First-principles data

Rb3Tl3Cr2Se6 (P-62m) | PBE | average volume per atom 35.8 Å³ per atom
trigonal ordered K0.5Na0.5ZnP (P-3m1) | r²SCAN | ΔHf -0.57 eV per atom